Computed values

DFT-r2SCAN run on In₂TeS₂ (Cmc2₁) finished: r2SCAN electronic dielectric constant = 6.74
DFT-r2SCAN run on lapieite (CuNiSbS₃) finished: r2SCAN electronic dielectric constant = 18.54
DFT-r2SCAN run on Bi₂GeO₅ (Cmc2₁) finished: r2SCAN electronic dielectric constant = 4.90
DFT-r2SCAN run on ZnAlPSe (R3m) finished: r2SCAN electronic dielectric constant = 6.83